First-principles data

Formula & System & Functional & Remark & Result \\
\hline
Si0.5Ge0.5(100) with Si–Ge dimers each carrying OH on the Si and H on the Ge, the OH alternating sides along the row & MoO2Cl2 adsorbed, 1.22 nm² cell & HSE06-D3(BJ)//r²SCAN+rVV10 & not checked against measurements; a lower, reacted state exists; one random arrangement of the alloy & non-dissociative adsorption energy (negative if bound) -1.06 eV \\
hydroxylated monoclinic ZrO2(-111) with 4.5 bridging OH nm⁻² & tetrakis(dimethylamido)hafnium adsorbed on a full inhibitor layer of acetylacetone (enol) (bound by Hacac + OH* → C5H7O2* + H2O; 3.0 per nm²), less one molecule per cell,, 1.33 nm² cell & HSE06-D3(BJ)//r²SCAN+rVV10 & not checked against measurements; the reference layer relaxed to a lower form & non-dissociative adsorption energy (negative if bound) -1.21 eV \\
amorphous SiO2 with 4.1 OH per nm² & dicarbonyl(cyclopentadienyl)(ethyl)ruthenium adsorbed on a full inhibitor layer of bis(dimethylamino)dimethylsilane (bound by SiMe2(NMe2)2 + H* → SiC4H12N* + C2H7N; 2.1 per nm²), 1.45 nm² cell, gas at 10 Pa & transition-state theory on rev-vdW-DF2//r²SCAN+rVV10 & not checked against measurements; one patch of a glass that a learned potential made; the slab has a lower form; with estimated vibrations & log10 of the equilibrium fractional coverage by the intact molecule at 250 °C, ignoring reactions -7.9 \\
pristine TiN(100) & reaction [C4H6O2]H* + RuO4 → [C4H6O2]ORuO2(OH)* at a full inhibitor layer of butanoic acid (bound by nPrCOOH → C4H7O2* + ½ H2; 5.6 per nm²), 1.78 nm² cell & r²SCAN+rVV10 & an unconfirmed saddle & Bader charge on the reacting C atom in the transition state 0.00 e; Bader charge on the reacting H atom in the transition state 0.55 e \\
amorphous HfO2 with 6.7 OH per nm² & Hf(NO3)4 adsorbed on a full inhibitor layer of acetic acid (bound by AcOH + OH* → C2H3O2* + H2O; 6.7 per nm²), less one molecule per cell,, 1.19 nm² cell & rev-vdW-DF2//r²SCAN+rVV10 & not checked against measurements; includes a rearrangement of the surface; one patch of a glass that a learned potential made & non-dissociative adsorption energy (negative if bound) -1.36 eV \\
bare W(110) & reaction ZrCl4 → ZrCl3* + Cl* at a full inhibitor layer of aniline (bound by aniline → C6H6N* + ½ H2; 2.7 per nm²), 1.48 nm² cell & optB88-vdW//r²SCAN+rVV10 & not checked against measurements & energy change of reaction from isolated reactants to adsorbed products -1.12 eV \\
Si(100)-(2×1), with one H on each dimer atom, carrying the product of MoOCl4 → MoOCl3* + Cl* (opening one of the surface's Si-Si bonds) & reaction MoCl3(μ-O)* + H2 → MoHCl2(μ-O)* + HCl, 1.18 nm² cell, gas at 10 Pa & transition-state theory on rev-vdW-DF2//r²SCAN+rVV10 & not checked against measurements; a lower path may exist; the precursor's own reaction is doubtful & Arrhenius activation energy at 250 °C, relative to the adsorbed state 0.93 eV; log10[k(250 °C)/s⁻¹] for the adsorbed precursor state reacting 1.0; decadic logarithm of the reaction probability per incident molecule at 250 °C -12.0 \\
clean Cu(111) surface & bis(cyclopentadienyl)dimethylhafnium adsorbed on a full inhibitor layer of 3-hexyne (bound by hexyne → C6H9* + ½ H2; 2.7 per nm²), less one molecule per cell,, 1.48 nm² cell & transition-state theory on optB88-vdW//r²SCAN+rVV10 & not checked against measurements; with estimated vibrations & Arrhenius activation energy of molecular desorption at 250 °C 1.04 eV; log10 k_des (k_des in s⁻¹) for desorption of the intact molecule at 150 °C 5.3; log10 k_des (k_des in s⁻¹) for desorption of the intact molecule at 250 °C 7.7; log10 k_des (k_des in s⁻¹) for desorption of the intact molecule at 350 °C 9.3 \\
wurtzite CoO(0001) with 5.7 bridging OH per nm² (a model of cobalt's native oxide) & reaction Mo(NtBu)2(NMe2)2 → Mo(NtBu)2(NMe2)* + NMe2* (Mo(NtBu)2(NMe2)2 = bis(tert-butylimido)bis(dimethylamido)molybdenum), 1.40 nm² cell, gas at 10 Pa & transition-state theory on r²SCAN+rVV10 & this method missed its lab check on sticking probabilities; a lower path may exist; the product can fall back, so it assumes a further step that takes 1 s; with estimated vibrations & log₁₀ of the net reaction rate per surface site (s⁻¹) at 150 °C, side reactions ignored -3.8; log₁₀ of the net reaction rate per surface site (s⁻¹) at 250 °C, side reactions ignored -4.6; log₁₀ of the net reaction rate per surface site (s⁻¹) at 350 °C, side reactions ignored -7.0; log₁₀ of the net reaction rate per surface site (s⁻¹) at 450 °C, side reactions ignored -8.7 \\
amorphous InGaZnO4 with 6.9 OH per nm² & reaction Mo(PhEt)2 → Mo(PhEt)* + PhEt (Mo(PhEt)2 = bis(ethylbenzene)molybdenum), 1.16 nm² cell & HSE06-D3(BJ)//r²SCAN+rVV10 & r2SCAN+rVV10 missed its lab check on barriers; a lower path may exist; crowded by its periodic images; one patch of a glass that a learned potential made; the slab has a lower form & ΔE_TS (vs. separated reactants) 0.44 eV \\
β-Si3N4(0001) with 6.0 OH and 6.0 NH per nm² & trimethoxy(propyl)silane adsorbed, 1.50 nm² cell & transition-state theory on r²SCAN+rVV10 & not checked against measurements; the slab has a lower form & Arrhenius activation energy of molecular desorption at 250 °C 0.95 eV; log10 of the desorption prefactor of the molecularly adsorbed species in s⁻¹ at 250 °C 19.4; log10 k_des (k_des in s⁻¹) for desorption of the intact molecule at 150 °C 8.0; log10 k_des (k_des in s⁻¹) for desorption of the intact molecule at 250 °C 10.2; log10 k_des (k_des in s⁻¹) for desorption of the intact molecule at 350 °C 11.7; log10 k_des (k_des in s⁻¹) for desorption of the intact molecule at 450 °C 12.7 \\
clean Mo(110) surface & MoCl5 adsorbed on a full inhibitor layer of 1,3-diisopropylimidazol-2-ylidene (bound by IiPr → C9H15N2* + ½ H2; 2.0 per nm²), 1.54 nm² cell & transition-state theory on r²SCAN+rVV10 & not checked against measurements; each molecule is taken to wait as the bound ion; the adsorbed precursor is ionized, so this holds only at about one per cell; the reference layer relaxed to a lower form; with estimated vibrations & Arrhenius activation energy of molecular desorption at 400 °C 2.51 eV; log10 of the desorption prefactor of the molecularly adsorbed species in s⁻¹ at 400 °C 16.8; log10 k_des (k_des in s⁻¹) for desorption of the intact molecule at 250 °C -7.4; log10 k_des (k_des in s⁻¹) for desorption of the intact molecule at 400 °C -2.0; log10 k_des (k_des in s⁻¹) for desorption of the intact molecule at 550 °C 1.5 \\
bare cubic TaN(100), distorted & reaction Hf(NMe2)4 → C8H23HfN4* + H* (by C-H scission, with the H going to the surface's N; Hf(NMe2)4 = tetrakis(dimethylamido)hafnium), 1.54 nm² cell & RPBE//r²SCAN+rVV10 & r2SCAN+rVV10 missed its lab check on barriers; its electronic state is in doubt; the ideal slab's distortion is peculiar to this cell & ΔE_TS (vs. separated reactants) 1.18 eV \\
H/Ru(0001) (θ = 1 ML, fcc hollows) & reaction Hf(MeCp)2Me(OMe) → Hf(MeCp)2(OMe)* + Me* (Hf(MeCp)2Me(OMe) = methoxo(methyl)bis(methylcyclopentadienyl)hafnium), 1.01 nm² cell & RPBE//r²SCAN+rVV10 & r2SCAN+rVV10 missed its lab check on barriers; from a constrained structure, not a true saddle & ΔE_TS (vs. separated reactants) 2.29 eV \\
amorphous Al2O3 with 7.2×10¹⁴ OH/cm² & reaction O-H* + AsH3 → O-AsH2* + H2 (with that O pulled off the surface in the product's settled form, so that the unit has no bond to the surface), 1.11 nm² cell & r²SCAN+rVV10 & one patch of a glass that a learned potential made; the slab has a lower form & H-H separation at the saddle point (bond formed in the reaction) 1.12 Å; As–O separation at the saddle point for the bond that forms 1.96 Å; O–H separation at the saddle point for the bond that breaks 1.13 Å; As–H separation at the saddle point for the bond that breaks 1.96 Å; lower bound on the imaginary frequency of the transition state 610 cm⁻¹ \\
bare Mo(110) versus bare amorphous HfO2 & initial uptake of bis(ethylbenzene)molybdenum with no inhibitor, precursor at 10 Pa & transition-state theory on optB88-vdW//r²SCAN+rVV10 (no better than guessing on published processes) & r2SCAN+rVV10 missed its lab check on sticking probabilities; first steps on ideal surfaces, not a film's selectivity; one patch of a glass that a learned potential made; this approach missed its lab check on selectivity; uptake on Mo(110) may be too high; uptake on bare HfO2 is rough & log10 relative uptake rate of Mo(110) with respect to the bare surface of HfO2 at 250 °C 7.8; log10 relative uptake rate of Mo(110) with respect to the bare surface of HfO2 at 350 °C 7.5 \\